First-principles data

* reaction Ru(Me-amd)2(CO)2* → Ru(Me-amd)2(CO)* + CO* on Ru(10-15) precovered with 5.9 Al per nm², 1.69 nm² cell, Me-amd: N,N'-dimethylacetamidinate: RPBE//rev-vdW-DF2 (remark: only an estimate, as no saddle converged; it binds differently on the clean surface; further bonds break past the saddle) transition-state destabilisation relative to the clean surface, both energies referenced to the gas (positive = less stable) 0.62 eV
* *(CH3)2NNH2 → *CH3N(CH2)NH2 + *H on NH*-precovered Ir(111), 7.8 NH* nm⁻², surface cell area 1.03 nm²: rev-vdW-DF2 (remark: this method missed its lab check on clean surfaces' barriers; the layer has a lower arrangement that the search missed; it binds differently on the clean surface) transition-state destabilisation relative to the clean surface, both energies referenced to the gas (positive = less stable) 1.77 eV
* the reaction Rh(acac)(cod)* → Rh(cod)* + acac* on Rh(211) precovered with 1.1 acac per nm², 1.78 nm² cell, acac: acetylacetonate, cod: 1,5-cyclooctadiene: r2SCAN+rVV10//rev-vdW-DF2 (remark: the same calculation in rev-vdW-DF2 missed its lab check on clean surfaces' barriers; the barrier may be far too high, as the path may not begin at the reactant's lowest pose; the clean surface was searched harder than the layer; the slab's lower magnetic state isn't used) transition-state destabilisation relative to the clean surface, both energies referenced to the gas (positive = less stable) 1.45 eV